Calculated properties

ScAl (Pm3̄m), V_Al–Ar complex, Ar coordinated by 8 Sc and 1 Al | r2SCAN+rVV10 on rescaled r2SCAN geometries (remark: not checked against measurements) | ZPE-uncorrected E_bind(Ar_i–vacancy) with attraction taken as positive 3.37 eV | Ar–vacancy binding energy (relative to interstitial Ar, positive for attraction, with r2SCAN ZPE correction) 3.38 eV
amorphous indium zinc oxide with an atomic In:Zn ratio of 1:5, Zn atom (bonded to 4 O; 3.94 Å from the defect) at an O vacancy holding one H (charge -1; as H on metal; the missing O was bonded to 2 In and 2 Zn; nearest metals Zn at 1.8 Å, Zn at 2.0 Å, In at 2.3 Å, In at 2.7 Å and Zn at 3.4 Å) | DFT (r2SCAN) (remark: such values missed their lab check; a learned potential made the glass; it may ionize in a larger cell; metals trap two of the electrons, and in HSE06 such forms are almost never as stable as charge +1) | ⁶⁷Zn NMR quadrupolar coupling parameter C_Q -15.2 MHz | asymmetry parameter of the nuclear quadrupole interaction 0.59
Ir(111), with a quarter layer of O in fcc hollows (2×2), surface O atom (bonded to Ir, and to C of the adsorbate; 0.7 Å above the adsorbate-free surface's top heavy atom) beside reacted Co(CO)3(NO) (split into C2CoNO3 (on Ir) and CO (on Ir and O)), coverage 0.98 per nm² | RPBE ΔSCF on r2SCAN+rVV10 geometries (remark: its lab check passed, but had no case like this; other products may be lower) | O 1s core-level binding energy (CLBE, Fermi-level reference, aligned to one measured peak) 530.72 eV
amorphous In-Ga-Zn oxide (In:Ga:Zn = 2:3:1), Ga atom (bonded to 4 O; to 5 O without the defect; 2.19 Å from the defect) at an O vacancy (charge 0; the missing O was bonded to 1 In and 2 Ga; nearest metals Ga at 1.6 Å, In at 1.7 Å, Ga at 2.2 Å, Zn at 2.9 Å and In at 3.1 Å) | LAK on r2SCAN geometries (remark: such values missed their lab check; a learned potential made the glass) | C_Q(⁷¹Ga) 26.4 MHz